First-principles data

We ran r2SCAN+rVV10 on pristine monolayer hexagonal BN (h-BN), free-standing, with a single hafnium atom on it (where it lands) and found that its Bader partial charge of hafnium is 0.41 e, its Hf magnetic moment (Hirshfeld) is 1.26 μB, its total magnetization is 2 μB, its shortest Hf-N distance is 2.54 angstrom and its shortest Hf-B distance is 2.56 angstrom.
When W on Ga's site in zinc-blende GaP (F-43m) (charge +1, 2 unpaired electrons) is calculated with HSE06 (remark: from a small supercell, whose images affect the defect strongly), the nearest-neighbor W–P distance (4 P atoms) is 2.36 angstrom and the W–P stretching force constant for the 4 nearest P neighbors is 11.1 eV/Å².
When LuGe₂ (Cmcm) is calculated with RPBE (remark: not checked against measurements), the spin-summed Fermi surface area is 23.3 Å⁻², the ⟨vF⟩ is 8.49 ×10⁵ m/s and the Fermi-level DOS per atom is 0.391 states/(eV atom).
When the reaction O-H* + Ru(acac)3 → O-Ru(acac)2* + Hacac (Ru(acac)3 = tris(acetylacetonato)ruthenium) at a full inhibitor layer of acetic acid (bound by AcOH + OH* → C2H3O2* + H2O; 0.7 per nm²) on methylated amorphous SiO₂ as a model for SiOCH, with 2.8 Si–CH₃ nm⁻² and 1.4 OH nm⁻² (1.45 nm² cell) is calculated with r2SCAN+rVV10 (remark: one patch of a glass that a learned potential made; the slab may have a lower form), the smaller reactive H-O separation at the transition state is 1.09 angstrom, the longer active H-O distance in the transition state is 1.38 angstrom, the d(Ru–O)_TS, shortest of 3 reacting pairs is 2.04 angstrom and the longest reacting Ru–O distance at the TS (of 3) is 3.29 angstrom.
When [CuF₃(H₂O)]⁻(aq) (square planar, doublet) is calculated with ωB97M-V/SMD//B3LYP-D4 with no outer waters, the E(HOMO) is -10.341 eV, the LUMO energy (may be a diffuse state) is 0.241 eV, the solvation energy from a continuum solvent model is -329.3 kJ mol⁻¹ and the dipole moment about the center of mass is 9.52 D.
We ran RPBE//rev-vdW-DF2 on *SiCl₂I₂ → *SiClI₂ + *Cl on the Ni/Si-terminated NiSi(111) facet (remark: a lower path, on which other bonds change too, may exist; only an estimate, as no saddle converged; the reactant is unbound in this method, so this means little) and found that its forward barrier Ea,fwd, referenced to the adsorbed reactant is 0.73 eV.
When a C atom (bonded to 2 H and 2 C; one of 2 alike) of intact adsorbed butanal on a-Si₃N₄ with 4.3 NH₂ sites and 4.3 NH sites per nm² of surface (coverage 0.86 per nm²) is calculated with HSE06 ΔSCF on r2SCAN+rVV10 geometries (remark: not checked against measurements; one small patch, and a learned potential made the glass; the surface is metastable, as it has a lower form; at best metastable, as a reacted form is lower), the core-level C 1s binding-energy shift (relative to C bonded to 2 H and 2 C in gaseous butanal, 1.52 and 1.52 Å from its heavy neighbours) is -1.33 eV.
When gaseous SiH2(NHtBu)⁻ (singlet, anion of: (tert-butylamido)dihydridosilicon) is calculated with ωB97X-D3(BJ), the smallest silicon–hydrogen internuclear separation (central atom to ligand) is 1.542 angstrom, the maximum centre-to-ligand Si–H distance is 1.556 angstrom, the r(Si-N) is 1.821 angstrom, the H–Si–H angle is 93 degrees, the narrowest H–Si–N angle is 100 degrees and the largest hydrogen–silicon–nitrogen bond angle is 102 degrees.
We ran B2GP-PLYP-D3(BJ)//ωB97X-D3(BJ) on the gas-phase dissociative electron attachment e⁻ + SiMe(vinyl) → SiMe + C2H3⁻ (remark: not checked against measurements) and found that its 0 K thermochemical limit for the reaction is 3.03 eV.
We ran r²SCAN on wurtzite-type Al₀.₇₅Sc₀.₂₅N with lanthanum substituted on 16.7% of the cation sites ((0001) film at -1% biaxial strain, one quasi-random Al28Sc12La8N48 cell) (remark: not checked against measurements) and found that its static dielectric tensor component ε11 = ε22 at constant strain (3 ∥ c) is 12.72 and its static relative permittivity εr along c at constant strain is 15.83.
We ran r2SCAN+rVV10 on the reaction C2H5* + H* → C2H6(g) (recombinative desorption) at the two atoms of one dimer (In-C2H5 and P-H) on otherwise pristine InP(001)-2×4 in the mixed-dimer model (2.77 nm² cell) (remark: not checked against measurements; the surface rearranged as it relaxed) and found that its reaction energy with products at infinite separation is -0.12 eV, its reaction energy with products still adsorbed is -0.31 eV and its E_des of the gaseous product is 0.19 eV.
We ran rev-vdW-DF2//r2SCAN+rVV10 on the reaction 1/2 Cl2(g) → Cl(surface) on initially clean Mo(100) after adsorption of 15.2 Cl atoms per nm² (0.79 nm² cell) (remark: r2SCAN+rVV10 missed its lab check; a rebuilt layer, which a real surface needn't reach; r2SCAN+rVV10's magnetism here may be an artefact) and found that its mean reaction energy between zero coverage and this coverage is -2.16 eV and its mean ΔE_rxn from 10.1 nm⁻² up to this coverage is -0.82 eV.
We ran HSE06-D3//r2SCAN+rVV10 on trisilylamine adsorbed on bare Cu2O(111) (coverage 0.81 per nm², reacted: split into Si3NH8 (on Cu and O) and H (on Cu), 1 Si-H bond opened) (remark: not checked against measurements; the surface is metastable, as it has a lower form; other products may be lower) and found that its E_ads for reactive adsorption from the gas phase (negative if exothermic) is -3.40 eV.
We ran HSE06 on interstitial H next to a substitutional Pt impurity in silicon-I (net spin 0 μB at charge +1 and 1 μB at charge 0) and found that its mass-weighted structural difference ΔQ = (Σ mi ΔR_i²)^½ between charge states +1 and 0 is 3.55 amu^½ Å and its peak atomic displacement for the +1/0 charge-state pair is 0.56 angstrom.
We ran r2SCAN+rVV10 on polar orthorhombic (space group No. 29) ZrO₂ with Sn on 3.12% of cation sites and uncompensated V_O on 1.56% of the O sublattice (stress-free, one quasi-random Zr31SnO63 cell, uniform polarization reversal with the polar and spacer layers swapping roles) and found that its average anion displacement during polarization switching, measured against the cations is 0.555 angstrom and its path-averaged effective charge of an anion is -1.98 e.
When individual Sr atom on a free-standing 1H-WS₂ membrane with a single-atom W vacancy (where it lands, in a periodic sheet of 80 atoms) is calculated with HSE06+rVV10 on r2SCAN+rVV10 geometries, the highest occupied level relative to vacuum on the atom side is -4.52 eV and the ε_LUMO relative to E_vac on the atom's side is -3.75 eV.